## O8 Sr6 Zr1 [Fm-3m]
hybrid DFT (HSE06) results
theoretical VBM–CBM gap: 5.3 eV

## Li2PuGeSe4 [P2/m]
DFT (r2SCAN) results
theoretical VBM–CBM gap: 0.1 eV

## As1 La4 P1 Sb2 [P2/m]
hybrid DFT (HSE06) results
theoretical VBM–CBM gap: 0.0 eV

## As2 Ca1 Pt1 [P2/m]
DFT (r2SCAN) results
theoretical VBM–CBM gap: 0.0 eV

## Bi1 Mg2 O6 Sb1 [R3]
hybrid DFT (HSE06) results
theoretical VBM–CBM gap: 3.6 eV

## Bi1 S3 Sb3 Te3 [Cm]
hybrid DFT (HSE06) results
theoretical VBM–CBM gap: 0.6 eV

## Al2 Ba3 F12 [Pnnm]
hybrid DFT (HSE06) results
theoretical VBM–CBM gap: 9.2 eV

## Ba1 O11 Ta4 [P6322]
hybrid DFT (HSE06) results
theoretical VBM–CBM gap: 5.0 eV

## Na5GaSn2 [P21/m]
DFT (r2SCAN) results
theoretical VBM–CBM gap: 0.5 eV

## C13H14CuN2O6 [P-1]
hybrid DFT (HSE06) results
theoretical VBM–CBM gap: 2.4 eV

## Cl6 Li2 Sc1 Tl1 [R-3]
hybrid DFT (HSE06) results
theoretical VBM–CBM gap: 4.8 eV

## Cs1 Mg1 Rb1 Sn1 [Amm2]
hybrid DFT (HSE06) results
theoretical VBM–CBM gap: 0.5 eV

## Ce1 F6 Ni1 Tl1 [P-31c]
hybrid DFT (HSE06) results
theoretical VBM–CBM gap: 4.1 eV

## In10 Pb6 S21 [C2/m]
hybrid DFT (HSE06) results
theoretical VBM–CBM gap: 1.7 eV

## C1 Cl2 N2 Sr1 Yb1 [Cm]
hybrid DFT (HSE06) results
theoretical VBM–CBM gap: 3.0 eV

## SrMn(SeO3)2 [P21/c]
hybrid DFT (HSE06) results
theoretical VBM–CBM gap: 4.9 eV